Computed values

## am-InGaZnO₄, In atom (bonded to 5 O; 2.27 Å from the defect) at an O vacancy (charge +2; the missing O was bonded to 3 In and 1 Zn; nearest metals Zn at 1.7 Å, In at 2.2 Å, In at 2.3 Å, Ga at 3.1 Å and Ga at 3.3 Å)
LAK on r2SCAN geometries results
remark: such values missed their lab check, which had only other elements; a learned potential made the glass; includes a lasting rearrangement of the glass
¹¹⁵In C_Q: 217 MHz